Computed values

Formula	Case	Functional	Remark	Molecular adsorption energy (negative if bound) [eV]
amorphous SiO2 with 4.1 OH per nm²	tetrakis(dimethylamido)zirconium adsorbed, 1.45 nm² cell	optB88-vdW//r2SCAN+rVV10	not checked against measurements; one patch of a glass that a learned potential made; the slab has a lower form	-1.56